Simulation summary

NiAu (P4/nmm), at 8 GPa
functional: DFT-HSE06
remark: doubtful: the cell isn't fully relaxed
theoretical E_gap: 0.00 eV

trigonal Hf2ZrS4Se2 (#156)
functional: rVV10
single-crystal elastic constant C13: 11.23 GPa
single-crystal elastic constant C33: 42.60 GPa
single-crystal elastic constant C44: 10.10 GPa
Hill-averaged Poisson ratio: 0.239

trigonal Sc2MnIr2Sn (#164)
functional: DFT-PBEsol
bulk modulus B: 138 GPa

orthorhombic Ta2Nb2AsSb3 (#25)
functional: PET-OMat-S (machine-learned potential)
mean atomic volume: 20.6 Å3/atom

tetragonal Pt2NiGa (#123), applied [001]–[100] shear of +2.25%
functional: DFT-r2SCAN
remark: without LO-TO splitting
highest optical phonon frequency at Γ: 232 cm⁻¹

triclinic TiNbSi4 (#2)
functional: DFT-HSE06
mean atomic volume: 14.4 Å3/atom

tetragonal Nb2FePtSn2 (#122), (100)-plane biaxial strain: +3%
functional: DFT-r2SCAN
total energy per atom referenced to zero strain: 29.40 meV atom⁻¹
average in-plane stress (tensile positive): 8.039 GPa

tetragonal SrAgLiSi2 (#119)
functional: DFT-HSE06
theoretical E_gap: 0.00 eV